Computed values

r2SCAN meta-GGA gives diffusion of the interstitial O along the coincidence interface of Al-terminated θ-CuAl2(001) with Ta-terminated WC-type TaN(0001) (lattices matched 3:15 by surface cells, in-plane rotation 15°, TaN lattice strained to fit by 0.1% and -3.7%) (remark: this method missed its lab check; an idealized interface) a migration barrier along [010] of 1.98 eV, a migration barrier along [-100] of 1.98 eV, an excess migration barrier over bulk for the easiest direction of 0.62 eV and a migration barrier in the easiest direction minus the bulk's, plus the segregation energy of -0.15 eV.

LDA + Kubo-Greenwood on PBEsol geometries predicts that randomly distributed Co_Cu substitutional defects in cubic Cu (No. 225) (c = 12.0/100 per lattice site, FM starting guess, static ions, averaged over current directions, 1/ρ = 1/ρ_↑ + 1/ρ_↓) (remark: spin mixing could raise it severalfold; functionals differ widely on it; from only two cells) has a residual resistivity ρ0 of 13.2 uOhm cm and a residual resistivity per unit defect concentration of 1.1 μΩ cm per % of sites.

r²SCAN+rVV10 predicts that the ligand transfer F* + Al(CH3)3 → CH3* + AlF(CH3)2, which hands CH3 to a top Sc atom (originally bonded to 6 F) on hexacoordinate site on the (100) face of ScF3 (1.62 nm² surface cell) has a C-Sc distance of the newly formed bond in the product of 2.17 Å.

BEEF-vdW on rev-vdW-DF2 geometries predicts that an ordered monolayer of the phosphonic acid C6H7O3P (R-PO(OH)2 → RPO3H* + H*, R = phenyl, H* on a surface anion) on bare MgO(100) (3.79 molecules per nm², 2 per cell) (remark: this kind of calculation missed its lab check; such changes were mostly too negative; protons moved, so the layer isn't quite the equation's product; the molecules pull a cation off the surface, and may etch it) has a work function change upon coating (vacuum level shift, no band bending) of -0.61 eV.

transition-state theory on PBEsol with r²SCAN+rVV10's prefactor gives a single Ta adatom on monolayer h-BN under 1.5% of biaxial tension (remark: the same calculation in r2SCAN+rVV10 missed its lab check on barriers; functionals disagree on its spin) a hopping rate per path in the easiest direction at 25 °C of 830000 s⁻¹, a hopping rate per path in the easiest direction at 100 °C of 1.2e+07 s⁻¹, a hopping rate per path in the easiest direction at 250 °C of 2.4e+08 s⁻¹ and a hopping rate per path in the easiest direction at 400 °C of 1.3e+09 s⁻¹.

RPBE//rev-vdW-DF2 gives cyclo[C(CHCH3)CH(O)CHCHCH]* + O* → cyclo[C(CHCH2)CH(O)CHCHCH]* + OH* on Rh(100) a ΔE‡ from the separately adsorbed reactants of 1.09 eV.

optB86b-vdW on r²SCAN geometries predicts that chromium in an interstitial position in hexagonal HfB2 (No. 191) (remark: not checked against measurements; may not be converged with the cell's size; it pushes an atom of B off its site) has an E_sol(Cr) vs. bulk Cr of 9.87 eV.

r²SCAN+rVV10 gives the etch step *In + *PH2 + HF(g) → *In-F + PH3(g) (HF turning PH2 into PH3; once the site has reacted with 2 HF) on pristine InP(110) (1.47 nm² surface cell) (remark: the saddle covers only a later part of the step) a change in zero-point energy from the adsorbed reactant to the transition state of -0.06 eV and a ΔE_ZPE of the transition state vs. separated reactants of 0.03 eV.

RPBE//r²SCAN+rVV10 predicts that the etch step *OH + *OH → *O + H2O(g) (H2O forming from OH and a neighbouring OH; once the site has reacted with 2 HBr) on clean NiO(100) surface (1.38 nm² surface cell) (remark: not checked against measurements; no Hubbard U; the initial surface may have a lower form) has a ΔE_rxn (to adsorbed products) of 0.71 eV.

r²SCAN with half a core hole predicts that an O atom (neighbours In at 2.09 Å (which has 5 O), In at 2.15 Å (7 O), Zn at 2.17 Å (5 O), In at 2.18 Å (5 O)) in amorphous In-Ga-Zn oxide (In:Ga:Zn = 3:1:2) (defect-free, quenched sample 7, 1 eV broadening, energy scale calibrated to ZnO's measured peak) (remark: not checked against measurements; a learned potential made the glass) has a σ_peak (O K-edge absorption, 1st of 2 peaks) of 1.36 Mb and an O K-edge XAS intensity at the top of peak 2 of 2 (as a cross section) of 1.01 Mb.

rev-vdW-DF2 predicts that the surface reaction AlI3(ads) → AlI2(ads) + I(ads) on RhAl(110) (Al/Rh termination, Al precoverage 15.8 nm⁻²) (surface cell area 1.01 nm²) (remark: the surface itself rearranges) has an Al-I separation at the saddle point for the dissociating bond of 3.39 Å, an imaginary frequency of the transition state (magnitude, rigid slab) of 30 cm⁻¹, a transition-state net Bader charge of the adsorbate of -1.16 e and a ΔE_ZPE‡ for the forward reaction of 0.00 eV.

DFT (PBEsol) gives S diffusion along the coincidence interface of Cu(111) with C-terminated 3C-SiC(-1-1-1) (lattices matched 13:9 by surface cells, in-plane rotation 13.9°, SiC lattice strained to fit by -1.4% and -1.4%) (remark: the same calculation in r2SCAN missed its lab check; an idealized interface; may depend on the cell's width) a migration energy of the S–vacancy pair on Cu sites along [-101] of 1.61 eV and a migration energy of the S–vacancy pair on Cu sites along [1-21] of 1.61 eV.

r2SCAN meta-GGA gives substitutional Rh on the Ta site in amorphous TaC (averaged over sites) (remark: not checked against measurements; a learned potential made the glass; some hops don't start from their lowest state; sites were chosen for an easy hop of the host's atom) a defect-pair binding energy with a neighbouring V_Ta (positive: attractive, negative: repulsive) of -0.50 eV and an activation energy offset from tantalum self-diffusion by vacancy hopping (migration energy difference minus vacancy binding energy) of -0.25 eV.

LAK on r²SCAN geometries gives an H atom (neighbours Zn at 1.75 Å (which has 3 O), Ga at 1.76 Å (3 O); nearest O at 2.45 and 2.50 Å) at an O vacancy with one H 3.0 Å away (charge -1; as H on metal; the missing O was bonded to 2 Ga and 2 Zn; the metals nearest to the vacant site are Ga at 1.1 Å, Ga at 1.7 Å, Zn at 2.5 Å, Ga at 3.2 Å and Zn at 3.4 Å) in Ga-Zn-O in the amorphous phase (Ga:Zn at. ratio 2:1) (remark: such values missed their lab check, which had only other elements; a learned potential made the glass; metals trap two of the electrons; includes a lasting rearrangement of the glass) a ²H QCC (C_Q) of 0.051 MHz and an electric field gradient asymmetry parameter of 0.58.

HSE06 on r²SCAN geometries predicts that an O atom (bonded to 1 Ga and 2 Zn at 1.85 to 1.89 Å) in Ga-Zn-O in the amorphous phase (Ga:Zn at. ratio 1:1) (pristine structure from quench run 3) (remark: such values missed their lab check; a learned potential made the glass) has a C_Q(¹⁷O) of 3.71 MHz.

PBEsol on r²SCAN geometries gives the recoil ejection of F from the surface of GaN(0001) surface with F at three-quarter coverage with respect to the top Ga layer (T = 0 K, cell area A = 1.05 nm², outward recoil ⊥ surface, outermost F bound to 1 surface Ga) (remark: not checked against measurements) a vertical dissociation energy for removing a neutral fluorine atom at fixed geometry of 5.75 eV.